Computed values

With r2SCAN meta-GGA, we obtain for Fe6PdPt5 [Immm] (remark: metallic, and in good metals electrons carry most of the heat) a B/G ratio of 2.50, a longitudinal sound velocity of 4.78 km/s, a transverse speed of sound of 2.44 km/s, a mean sound speed of 2.74 km/s, a T_Debye of 339 K and an amorphous limit of the lattice thermal conductivity of 0.93 W m-1 K-1.
Calculations on FeCo2NiN [P4/mmm] with r2SCAN meta-GGA (remark: metallic, and in good metals electrons carry most of the heat) yield a B/G ratio of 2.03, a longitudinal sound velocity of 6.70 km/s, a transverse speed of sound of 3.65 km/s, a mean sound speed of 4.07 km/s, a T_Debye of 557 K and an amorphous limit of the lattice thermal conductivity of 1.6 W m-1 K-1.